Simulation summary

tetragonal Sc$_3$Pd$_2$Cu (P4/mmm, No. 123) by optB86b-vdW → electronic density of states near the Fermi level (within about 0.2 eV) 0.686 states/eV per atom
monoclinic Ba$_3$CaTe$_4$ (P2/c, No. 13), neutral missing Ba atom (VBa) (site 2 of 3), 32-atom simulation cell by DD-r2SCANH → calculated energy separation between the highest filled and lowest empty states 0.000 eV
monoclinic InAlSb$_2$ (Cm, No. 8) by DFT-PBEsol → volume per atom 24.8 A^3/atom
orthorhombic HfTi$_2$Sb (Cmcm, No. 63), (010) slab, 10.0 Å thick film by DFT-r2SCAN → average nearest-neighbour interatomic distance 2.786 Å, slab thickness between the outermost nuclei 6.680 Å, min. internuclear distance 2.785 Å